YMnB4 (space group Pbam)
functional: r2SCAN meta-GGA
shear elastic modulus: 193 GPa
Young's modulus: 434 GPa
lateral contraction ratio ν: 0.12
mass density: 5.33 g/cm^3
hydrostatic bulk modulus: 189 GPa
universal anisotropic index: 0.14

TiSrSi3O9 (space group P-6c2, #188)
functional: r2SCAN + SOC
hole-band spin splitting: 7 meV
spin-splitting energy ΔE (CB): 0.00 meV

TaNi2Se2S (space group P21/m)
functional: r2SCAN+rVV10
remark: metallic, and in good metals electrons carry most of the heat
Pugh ratio (K/G): 1.85
speed of sound (longitudinal): 3.28 km/s
transverse acoustic velocity: 1.84 km/s
average acoustic velocity: 2.05 km/s
Debye temp.: 230 K
theoretical minimum κL: 0.55 W/mK

Zn12Ag5La2 (space group R-3m, #166)
functional: r2SCAN meta-GGA
mean atomic volume: 17.4 Å3/atom

GaAu6Mg2 (space group P4_2/mnm, #136)
functional: r2SCAN meta-GGA
average interband ε₂ between 800 and 2500 nm: 64

Zn4MgCa2Ge3 (space group P-4m2, #115)
functional: r2SCAN meta-GGA
optical dielectric constant (real part, 633 nm): 8.1
imaginary part of the dielectric function at 633 nm: 23

In3Ag2IrMg3 (space group P-62m, #189)
functional: r2SCAN meta-GGA
average partial charge on magnesium by Bader partitioning: 1.57 e
average partial charge on iridium by Bader partitioning: -2.53 e
average partial charge on silver by Bader partitioning: -0.83 e
average partial charge on indium by Bader partitioning: -0.17 e

Ni5Mn (space group Cmmm, #65)
functional: r2SCAN meta-GGA
reflectivity (450 nm): 60 %
reflectivity (550 nm): 62 %
reflectivity (633 nm): 64 %
reflectivity (650 nm): 64 %

Ti5Mn4 (space group P-3m1)
functional: r2SCAN meta-GGA
g(EF): 0.83 per eV per atom

scheelite NbLuO4
functional: r2SCAN meta-GGA
⟨V_Bader⟩(Lu): 11.3 Å^3
⟨V_Bader⟩(Nb): 9.6 Å^3
⟨V_Bader⟩(O): 12.6 Å^3

Rb2AgPdF6 (space group Fm-3m)
functional: r2SCAN meta-GGA
EFG Vzz (Rb): 0.00 ×10²¹ V/m²
EFG Vzz (Ag): 0.00 ×10²¹ V/m²
EFG Vzz (Pd): 0.00 ×10²¹ V/m²
EFG Vzz (F): 15.5 ×10²¹ V/m²
F quadrupolar asymmetry parameter ηQ: 0.00

Mn4Ta5P4 (space group I4/m, #87)
functional: r2SCAN meta-GGA
compression modulus: 206 GPa

Ga3V13 (space group Amm2, #38)
functional: r2SCAN meta-GGA
elastic stiffness C44: 88.8 GPa
elastic stiffness C55: 61.5 GPa
elastic stiffness C66: 73.0 GPa

In5Ni3La2 (space group Cmc2_1, #36)
functional: r2SCAN meta-GGA
formation energy: -0.44 eV atom⁻¹

Au5Y4La (space group P4/mmm, #123)
functional: r2SCAN meta-GGA
mean atomic volume: 23.7 Å3/atom

TiLiRbCl6 (space group P312, #149)
functional: r2SCAN+rVV10 shifted to the HSE06 gap
optical absorption edge at 1 μm⁻¹ (direct transitions only): 3.70 eV
calculated E_onset − Eg: 0.02 eV
optical absorption edge at 10 μm⁻¹ (direct transitions only): 3.78 eV
α at 589 nm (direct transitions only): 0.00 per μm
maximum theoretical PV efficiency for a 0.5-micrometer-thick absorber (direct absorption only): 0.6 %

C15H19AuClN3O (space group P2_1, #4)
functional: r2SCAN+rVV10
average partial charge on nitrogen by Bader partitioning: -0.99 e
average partial charge on hydrogen by Bader partitioning: 0.05 e
average partial charge on gold by Bader partitioning: 0.24 e
average partial charge on carbon by Bader partitioning: 0.23 e
average partial charge on oxygen by Bader partitioning: -1.19 e
average partial charge on chlorine by Bader partitioning: -0.58 e

GaYb (space group Pm-3m, #221)
functional: r2SCAN meta-GGA
compression modulus: 55 GPa

Ti4ScBiBa4O15 (space group Cmmm, #65)
functional: r2SCAN meta-GGA
number of 3d electrons per scandium atom in filled states: 1.3
barycentre of the filled part of the Sc 3d band referenced to the valence band edge Ev: -2.67 eV
number of 3d electrons per titanium atom in filled states: 2.0
barycentre of the filled part of the Ti 3d band referenced to the valence band edge Ev: -3.00 eV
number of 2p electrons per oxygen atom in filled states: 5.1
barycentre of the filled part of the O 2p band referenced to the valence band edge Ev: -1.98 eV

Cd2BiRb3O6 (space group C2/m, #12)
functional: r2SCAN shifted to the HSE06 gap
refractive index extrapolated to infinite wavelength: 1.98
electronic contribution to the dielectric constant: 3.91
index of refraction n for 589 nm light: 2.05
long-wavelength refractive-index anisotropy: 0.075
birefringence value (Δn) at λ = 589 nm: 0.083
optical absorption edge at 1 μm⁻¹ (direct transitions only): 3.09 eV

Sn2Au4MgCa (space group R-3m, #166)
functional: r2SCAN meta-GGA
remark: elastically unstable
elastic stiffness C11: 117 GPa
elastic stiffness C12: 62.0 GPa
elastic stiffness C13: 45.4 GPa
elastic stiffness C33: 57.9 GPa
elastic stiffness C44: -0.2 GPa
elastic stiffness C14: -8.5 GPa

CoCa2O4 (space group Immm, #71)
functional: r2SCAN+U
spectral extent of optical hyperbolicity: 0.99 eV
average interband ε₂ between 800 and 2500 nm: 4.2

PdYF5 (space group P-1, #2)
functional: r2SCAN meta-GGA
shear elastic modulus: 17.9 GPa
Young's modulus: 43.7 GPa
lateral contraction ratio ν: 0.22
mass density: 4.19 g/cm^3
hydrostatic bulk modulus: 18.8 GPa
universal anisotropic index: 9.1

Zn6CuRu (space group Cmmm, #65)
functional: r2SCAN meta-GGA
⟨V_Bader⟩(Ru): 17.5 Å^3
⟨V_Bader⟩(Cu): 13.1 Å^3
⟨V_Bader⟩(Zn): 12.8 Å^3

Au6ScCa5 (space group Cmmm, #65)
functional: r2SCAN meta-GGA
g(EF): 0.66 per eV per atom

Zn2Ga6Al3 (space group R-3m)
functional: r2SCAN meta-GGA
number of 3p electrons per aluminum atom in filled states: 1.9
occupied Al 3p band centre relative to EF: -4.89 eV

TaHfCAs (space group P-6m2, #187)
functional: r2SCAN meta-GGA
plasma energy ħω_p: 2.38 eV
√⟨v_F²⟩: 4.70 ×10⁵ m/s
electrical resistivity times electron MFP: 48.5 ×10⁻¹⁶ Ω m²
plasma frequency along the direction where it is lowest: 2.19 eV
maximum Drude plasma frequency: 2.47 eV
figure of merit ρλ along the optimal transport axis: 44.6 ×10⁻¹⁶ Ω m²

ZrLi6KO6 (space group R-3m, #166)
functional: r2SCAN meta-GGA
imaginary part of the dielectric constant due to interband transitions at 0.5 eV: 14
imaginary part of the dielectric constant due to interband transitions at 0.75 eV: 4.7
imaginary part of the dielectric constant due to interband transitions at 1 eV: 1.3
imaginary part of the dielectric constant due to interband transitions at 1.25 eV: 0.87
imaginary part of the dielectric constant due to interband transitions at 1.5 eV: 0.56
imaginary part of the dielectric constant due to interband transitions at 2 eV: 0.32

Tb2RhSi3 (space group P63/mmc)
functional: r2SCAN meta-GGA
compression modulus: 113 GPa

ZnAgCuRh (space group F-43m, #216)
functional: r2SCAN meta-GGA
⟨V_Bader⟩(Rh): 16.9 Å^3
⟨V_Bader⟩(Cu): 11.4 Å^3
⟨V_Bader⟩(Ag): 15.5 Å^3
⟨V_Bader⟩(Zn): 11.2 Å^3

AlCu5 (space group C2/m, #12)
functional: r2SCAN meta-GGA
imaginary part of the dielectric constant due to interband transitions at 3 eV: 9.6
imaginary part of the dielectric constant due to interband transitions at 5 eV: 6.0

BiInCl4 (space group C2/c)
functional: r2SCAN+rVV10 shifted to the HSE06 gap
refractive index extrapolated to infinite wavelength: 2.04
electronic contribution to the dielectric constant: 4.18
index of refraction n for 589 nm light: 2.14
long-wavelength refractive-index anisotropy: 0.087
birefringence value (Δn) at λ = 589 nm: 0.119
Abbe number: 14